{"formula": "Ti3CuAl2", "sg": "P4/mmm", "xc": "PBEsol", "ab-plane ρ × λ [10⁻¹⁶ Ω m²]": 10.50, "ρ0 × λ (∥ c) [10⁻¹⁶ Ω m²]": 18.00, "Poisson's ratio νH in the Hill approximation": 0.277, "aggregate compressional wave velocity VP [km s⁻¹]": 6.712, "vt (polycrystal) [km s⁻¹]": 3.728, "θD^el [K]": 500.6}
{"formula": "CaCuAgSi2", "sg": "I-4m2", "xc": "PBEsol", "ab-plane ρ × λ [10⁻¹⁶ Ω m²]": 15.88, "ρ0 × λ (∥ c) [10⁻¹⁶ Ω m²]": 11.56, "Poisson's ratio νH in the Hill approximation": 0.276, "aggregate compressional wave velocity VP [km s⁻¹]": 5.612, "vt (polycrystal) [km s⁻¹]": 3.120, "θD^el [K]": 401.0}
{"formula": "VNbC2", "sg": "R-3m", "xc": "PBEsol", "ab-plane ρ × λ [10⁻¹⁶ Ω m²]": 8.487, "ρ0 × λ (∥ c) [10⁻¹⁶ Ω m²]": 10.45}
{"formula": "Ba2PtCu", "sg": "R3m", "xc": "r2SCAN", "ab-plane ρ × λ [10⁻¹⁶ Ω m²]": 17.67, "ρ0 × λ (∥ c) [10⁻¹⁶ Ω m²]": 21.95}
{"formula": "tetragonal Cu3Ru", "sg": "I4/mmm, no. 139", "xc": "r2SCAN", "ab-plane ρ × λ [10⁻¹⁶ Ω m²]": 11.75, "ρ0 × λ (∥ c) [10⁻¹⁶ Ω m²]": 10.46}
{"formula": "tetragonal Pt2Ti", "sg": "I4/mmm, no. 139", "xc": "r2SCAN", "ab-plane ρ × λ [10⁻¹⁶ Ω m²]": 10.16, "ρ0 × λ (∥ c) [10⁻¹⁶ Ω m²]": 18.46}
{"formula": "trigonal MoHfZr", "sg": "P3m1, no. 156", "xc": "PBEsol", "ab-plane ρ × λ [10⁻¹⁶ Ω m²]": 15.48, "ρ0 × λ (∥ c) [10⁻¹⁶ Ω m²]": 5.338, "Poisson's ratio νH in the Hill approximation": 0.372, "aggregate compressional wave velocity VP [km s⁻¹]": 4.230, "vt (polycrystal) [km s⁻¹]": 1.908, "θD^el [K]": 240.0}
{"formula": "SrCuSn", "sg": "P4/nmm", "xc": "PBEsol", "ab-plane ρ × λ [10⁻¹⁶ Ω m²]": 12.62, "ρ0 × λ (∥ c) [10⁻¹⁶ Ω m²]": 104.6, "Poisson's ratio νH in the Hill approximation": 0.276, "aggregate compressional wave velocity VP [km s⁻¹]": 3.667, "vt (polycrystal) [km s⁻¹]": 2.039, "θD^el [K]": 231.0}
{"formula": "hexagonal GaAgSc", "sg": "P-6m2, no. 187", "xc": "r2SCAN", "ab-plane ρ × λ [10⁻¹⁶ Ω m²]": 16.39, "ρ0 × λ (∥ c) [10⁻¹⁶ Ω m²]": 6.368}
{"formula": "tetragonal AlRu2YSi", "sg": "I4mm, no. 107", "xc": "PBEsol", "ab-plane ρ × λ [10⁻¹⁶ Ω m²]": 31.23, "ρ0 × λ (∥ c) [10⁻¹⁶ Ω m²]": 102.9, "Poisson's ratio νH in the Hill approximation": 0.348, "aggregate compressional wave velocity VP [km s⁻¹]": 5.527, "vt (polycrystal) [km s⁻¹]": 2.669, "θD^el [K]": 347.3}
{"formula": "tetragonal PdMoTa4", "sg": "P4/mmm, no. 123", "xc": "PBEsol", "ab-plane ρ × λ [10⁻¹⁶ Ω m²]": 9.323, "ρ0 × λ (∥ c) [10⁻¹⁶ Ω m²]": 11.16, "Poisson's ratio νH in the Hill approximation": 0.367, "aggregate compressional wave velocity VP [km s⁻¹]": 4.534, "vt (polycrystal) [km s⁻¹]": 2.075, "θD^el [K]": 272.1}
{"formula": "LaScSe2", "sg": "R-3m", "xc": "PBEsol", "ab-plane ρ × λ [10⁻¹⁶ Ω m²]": 14.13, "ρ0 × λ (∥ c) [10⁻¹⁶ Ω m²]": 11.76}
{"formula": "tetragonal RuLu2Ca", "sg": "P4/mmm, no. 123", "xc": "PBEsol", "ab-plane ρ × λ [10⁻¹⁶ Ω m²]": 28.31, "ρ0 × λ (∥ c) [10⁻¹⁶ Ω m²]": 16.10, "Poisson's ratio νH in the Hill approximation": 0.258, "aggregate compressional wave velocity VP [km s⁻¹]": 3.411, "vt (polycrystal) [km s⁻¹]": 1.948, "θD^el [K]": 218.9}
{"formula": "tetragonal Ni4BP", "sg": "P4/mmm, no. 123", "xc": "PBEsol", "ab-plane ρ × λ [10⁻¹⁶ Ω m²]": 10.28, "ρ0 × λ (∥ c) [10⁻¹⁶ Ω m²]": 5.666, "Poisson's ratio νH in the Hill approximation": 0.357, "aggregate compressional wave velocity VP [km s⁻¹]": 6.641, "vt (polycrystal) [km s⁻¹]": 3.134, "θD^el [K]": 480.8}
{"formula": "rhombohedral RhBaSi2", "sg": "R-3m, no. 166", "xc": "r2SCAN", "ab-plane ρ × λ [10⁻¹⁶ Ω m²]": 11.22, "ρ0 × λ (∥ c) [10⁻¹⁶ Ω m²]": 23.14}
{"formula": "hexagonal Zr3Al", "sg": "P-6m2, no. 187", "case": "on the lattice of MgZr3", "xc": "r2SCAN", "ab-plane ρ × λ [10⁻¹⁶ Ω m²]": 12.64, "ρ0 × λ (∥ c) [10⁻¹⁶ Ω m²]": 16.48}
{"formula": "ZrHf2W", "sg": "P4/mmm", "case": "on the lattice of ZrTi2W", "xc": "PBEsol", "ab-plane ρ × λ [10⁻¹⁶ Ω m²]": 4.241, "ρ0 × λ (∥ c) [10⁻¹⁶ Ω m²]": 8.170}
{"formula": "tetragonal Zn4HfY", "sg": "P4/mmm, no. 123", "xc": "PBEsol", "ab-plane ρ × λ [10⁻¹⁶ Ω m²]": 9.529, "ρ0 × λ (∥ c) [10⁻¹⁶ Ω m²]": 15.49, "Poisson's ratio νH in the Hill approximation": 0.283, "aggregate compressional wave velocity VP [km s⁻¹]": 4.212, "vt (polycrystal) [km s⁻¹]": 2.315, "θD^el [K]": 297.4}
{"formula": "tetragonal CuRhIr2", "sg": "I-4m2, no. 119", "case": "on the lattice of Ir2RhPt", "xc": "r2SCAN", "ab-plane ρ × λ [10⁻¹⁶ Ω m²]": 5.736, "ρ0 × λ (∥ c) [10⁻¹⁶ Ω m²]": 13.71}
{"formula": "tetragonal Ru2TaSi", "sg": "P4/mmm, no. 123", "case": "on the lattice of WRu2Si", "xc": "r2SCAN", "ab-plane ρ × λ [10⁻¹⁶ Ω m²]": 5.827, "ρ0 × λ (∥ c) [10⁻¹⁶ Ω m²]": 14.20}
{"formula": "trigonal CaBaSi4", "sg": "P-3m1, no. 164", "xc": "PBEsol", "ab-plane ρ × λ [10⁻¹⁶ Ω m²]": 21.37, "ρ0 × λ (∥ c) [10⁻¹⁶ Ω m²]": 38.20, "Poisson's ratio νH in the Hill approximation": 0.238, "aggregate compressional wave velocity VP [km s⁻¹]": 5.586, "vt (polycrystal) [km s⁻¹]": 3.274, "θD^el [K]": 383.3}
{"formula": "SiW", "sg": "P4/nmm", "xc": "PBEsol", "ab-plane ρ × λ [10⁻¹⁶ Ω m²]": 26.17, "ρ0 × λ (∥ c) [10⁻¹⁶ Ω m²]": 25.12}
{"formula": "tetragonal Au3Pt", "sg": "P4/mmm, no. 123", "xc": "r2SCAN", "ab-plane ρ × λ [10⁻¹⁶ Ω m²]": 8.607, "ρ0 × λ (∥ c) [10⁻¹⁶ Ω m²]": 11.01}
{"formula": "Rh3In", "sg": "I4/mmm", "xc": "PBEsol", "ab-plane ρ × λ [10⁻¹⁶ Ω m²]": 21.41, "ρ0 × λ (∥ c) [10⁻¹⁶ Ω m²]": 22.40}